First-principles data

## bare Mo(110), band of the N-C stretch of CH2 bonded to two Mo and N (mixed with the N-C stretch of CH3 bonded to N; one mode per cell) at the reacting site after the step NMe2* → MeN=CH2* + H* (earlier: NMe2 is adsorbed alone), 1.1 nm² cell
GGA-PBEsol results
remark: the product may have lower forms
mean bond length ⟨r⟩ of the stretching bonds: 1.439 angstrom

## amorphous oxide with a metal composition of In:Ga:Zn = 3:2:1, O atom (bonded to 2 In and 1 Ga; 3.34 Å from the defect) at an O vacancy holding one H (charge +1; as H on metal; the missing O was bonded to 2 In and 1 Ga; nearest metals Ga at 1.8 Å, In at 2.2 Å, In at 2.3 Å, In at 3.6 Å and Ga at 3.7 Å)
r2SCAN meta-GGA results
remark: not checked against measurements; a learned potential made the glass; without the cell's charged background, about 0.2 eV higher per unit of positive charge; with the core hole its sign may differ
initial-state O 1s core-level shift (CLS) from the mean O binding energy in the defect-free film: -0.80 eV
ΔEB(O 1s, initial state) with respect to the same site in the defect-free cell: 0.12 eV